Formula	Case	Functional	Remark	Result
amorphous Al2O3 with 7.2 OH per nm²	surface Al atom (bonded to 4 O, and to Cl of the adsorbate; 1.5 Å below the adsorbate-free surface's top heavy atom) beside reacted SiHCl3 (split into Cl2H2OSi (with OH from the slab, with no bond to the surface) and Cl (on Al)), coverage 0.90 per nm²	r2SCAN ΔSCF on r2SCAN+rVV10 geometries	its lab check passed, but had no case like this; one small patch, and a learned potential made the glass; the surface is metastable, as it has a lower form; its calibration, in a metal, may not carry over; other products may be lower	core-level Al 2p3/2 binding energy (from the vacuum level of the adsorbate-free surface, calibrated to one measured line) 79.30 eV
pristine NiAl (110) facet	surface Al atom (bonded to 6 Ni and 3 Al, and to O of the adsorbate; 0.1 Å above the adsorbate-free surface's top heavy atom) beside reacted W(CO)6 (split into C5O5W (on Al and Ni) and CO (on Ni)), coverage 1.08 per nm²	PBEsol ΔSCF on r2SCAN+rVV10 geometries	its lab check passed, but had no case like this; its calibration, in a metal, may not carry over; other products may be lower	core-level Al 2p3/2 binding energy (from the Fermi level, calibrated to one measured line) 72.93 eV
pristine AlN (10-10) facet	surface Al atom (bonded to 3 N and H; 0.1 Å below the adsorbate-free surface's top heavy atom) beside reacted SiHMe3 (split into C2H7Si (on Al and N) and CH3 (on Al)), coverage 1.08 per nm²	r2SCAN ΔSCF on r2SCAN+rVV10 geometries	its lab check passed, but had no case like this; its calibration, in a metal, may not carry over; other products may be lower	core-level Al 2p3/2 binding energy (from the vacuum level of the adsorbate-free surface, calibrated to one measured line) 77.92 eV
uncovered (111) face of CoSi2 with a terminal silicon–cobalt–silicon trilayer	Al atom (in C4H10AlO; bonded to O and C, and to Co of the surface) of reacted AlMe2(OiPr) (split into C4H10AlO (on Co and Si) and CH3 (on Si)), coverage 0.91 per nm²	PBEsol ΔSCF on r2SCAN+rVV10 geometries	its lab check passed, but had no case like this; its calibration, in a metal, may not carry over; other products may be lower	core-level Al 2p3/2 binding energy (from the Fermi level, calibrated to one measured line) 73.27 eV
gaseous aluminium trichloride (AlCl3)	Al atom (bonded to 3 Cl), isolated molecule	RPBE ΔSCF on r2SCAN+rVV10 geometries	its lab check passed, but lacked some of these elements; its calibration, in a metal, may not carry over	core-level Al 2p3/2 binding energy (from the vacuum level, calibrated to one measured line) 82.39 eV
bare Al(111) surface	surface Al atom (bonded to 9 Al, and to N of the adsorbate; 0.1 Å above the adsorbate-free surface's top heavy atom; one of 3 alike) beside adsorbed atomic N, coverage 0.91 per nm²	RPBE ΔSCF on r2SCAN+rVV10 geometries	its lab check passed, but had no case like this	core-level Al 2p3/2 binding energy (from the Fermi level, calibrated to one measured line) 72.74 eV; core-level Al 2p3/2 binding-energy shift (relative to the substrate's own line) 0.10 eV
bare Cu(111) surface	Al atom (in Al2Cl5; bonded to 3 Cl, and to 3 Cu of the surface; one of 2 alike) of reacted Al2Cl6 (split into Al2Cl5 (on Cu) and Cl (on Cu)), coverage 1.14 per nm²	RPBE ΔSCF on r2SCAN+rVV10 geometries	its lab check passed, but had no case like this; its calibration, in a metal, may not carry over; other products may be lower	core-level Al 2p3/2 binding energy (from the Fermi level, calibrated to one measured line) 74.05 eV
amorphous SiO2 with 4.1 OH per nm²	Al atom (bonded to 3 Cl, and to O of the surface) of intact adsorbed AlCl3, coverage 0.69 per nm²	PBEsol ΔSCF on r2SCAN+rVV10 geometries	its lab check passed, but had no case like this; one small patch, and a learned potential made the glass; the surface is metastable, as it has a lower form; its calibration, in a metal, may not carry over	core-level Al 2p3/2 binding energy (from the vacuum level of the adsorbate-free surface, calibrated to one measured line) 80.87 eV
clean C54 TiSi2(001) surface	Al atom (bonded to O and 2 C, and to Si and 2 Ti of the surface) of intact adsorbed AlMe2(OiPr), coverage 0.64 per nm²	r2SCAN ΔSCF on r2SCAN+rVV10 geometries	its lab check passed, but had no case like this; the thin slab distorts; the surface is metastable, as it has a lower form; its calibration, in a metal, may not carry over; a bond of the surface opens	core-level Al 2p3/2 binding energy (from the Fermi level, calibrated to one measured line) 73.73 eV
gaseous (ethyldimethylamine)trihydridoaluminium (AlH3(NEtMe2))	Al atom (bonded to 3 H and N), isolated molecule	r2SCAN ΔSCF on r2SCAN+rVV10 geometries	its lab check passed, but lacked some of these elements; its calibration, in a metal, may not carry over	core-level Al 2p3/2 binding energy (from the vacuum level, calibrated to one measured line) 78.41 eV
(2×2)-O_fcc/Ir(111) at θ_O = 0.25	Al atom (bonded to 3 C, and to O of the surface) of intact adsorbed AlEt3, coverage 0.98 per nm²	RPBE ΔSCF on r2SCAN+rVV10 geometries	its lab check passed, but had no case like this; its calibration, in a metal, may not carry over; at best metastable, as a reacted form is lower	core-level Al 2p3/2 binding energy (from the Fermi level, calibrated to one measured line) 71.62 eV
hydroxylated monoclinic HfO2(-111), with 2.3 terminal OH and 2.3 bridging OH per nm²	Al atom (bonded to O and 2 C, and to 2 O of the surface) of intact adsorbed AlMe2(OiPr), coverage 0.76 per nm²	HSE06 ΔSCF on r2SCAN+rVV10 geometries	its lab check passed, but had no case like this; its calibration, in a metal, may not carry over	core-level Al 2p3/2 binding energy (from the vacuum level of the adsorbate-free surface, calibrated to one measured line) 78.25 eV
bare Ru(0001) surface	Al atom (bonded to 3 Cl, and to 3 Ru of the surface) of intact adsorbed AlCl3, coverage 0.99 per nm²	PBEsol ΔSCF on r2SCAN+rVV10 geometries	its lab check passed, but had no case like this; its calibration, in a metal, may not carry over; at best metastable, as a reacted form is lower	core-level Al 2p3/2 binding energy (from the Fermi level, calibrated to one measured line) 73.43 eV
pristine RuAl (110) facet	surface Al atom (bonded to 6 Ru and 3 Al, and to Mo of the adsorbate; 0.2 Å below the adsorbate-free surface's top heavy atom) beside intact adsorbed MoOCl4, coverage 1.00 per nm²	RPBE ΔSCF on r2SCAN+rVV10 geometries	its lab check passed, but had no case like this; its calibration, in a metal, may not carry over; at best metastable, as a reacted form is lower	core-level Al 2p3/2 binding energy (from the Fermi level, calibrated to one measured line) 71.80 eV
adsorbate-free Si(100) with buckled Si-Si dimers in a p(2×2) arrangement	Al atom (in C4H10AlO; bonded to O and C, and to Si of the surface) of reacted AlMe2(OiPr) (split into C4H10AlO (on Si) and CH3 (on Si)), coverage 0.85 per nm²	HSE06 ΔSCF on r2SCAN+rVV10 geometries	its lab check passed, but had no case like this; its calibration, in a metal, may not carry over; other products may be lower	core-level Al 2p3/2 binding energy (from the vacuum level of the adsorbate-free surface, calibrated to one measured line) 79.30 eV
bare Mo(110) surface	Al atom (in C2H6Al; bonded to 2 C, and to 3 Mo of the surface) of reacted AlMe2Cl (split into C2H6Al (on Mo) and Cl (on Mo)), coverage 0.89 per nm²	RPBE ΔSCF on r2SCAN+rVV10 geometries	its lab check passed, but had no case like this; its calibration, in a metal, may not carry over; other products may be lower	core-level Al 2p3/2 binding energy (from the Fermi level, calibrated to one measured line) 72.25 eV